Calculated properties

Crystal & Symmetry & Case & Method & Result \\
\hline
niobium phosphide (NbP) & I4_1md, tetragonal & (110) facet, 3.5 Å thick layer & PW91 & work function 4.33 eV \\
Cd2PCl(11-20) & R3m, rhombohedral & 6.5 Å thick layer & SevenNet-l3i5 (machine-learned potential) & surface energy 0.24 J/m2 \\